compound & symmetry & method & theoretical band gap [eV] & measured \\
\hline
TaWIr$_{6}$ & P4/mmm & r2SCAN & 0.00 & - \\
SrReCl$_{6}$ & R$\bar{3}$ & HSE06 & 2.89 & - \\
TiS$_{2}$ & P6$_{3}$mc & HSE06 & 0.72 & TiS2 (P-3m1): band gap = 0.2 eV (approximate, degenerate semiconductor) \\
C$_{21}$H$_{14}$FIO$_{2}$S & P$\bar{1}$ & r²SCAN+rVV10 & 2.60 & - \\
Na$_{4}$Sc$_{3}$MoO$_{8}$ & R$\bar{3}$m & HSE06 & 2.99 & - \\
YAuGeTe$_{3}$ & P2$_{1}$/m & r²SCAN+rVV10 & 0.55 & - \\
CoRhAs$_{6}$ & C2/m & r2SCAN & 0.00 & - \\
Mo2Pd6Ag & P-6m2 & r2SCAN & 0.00 & - \\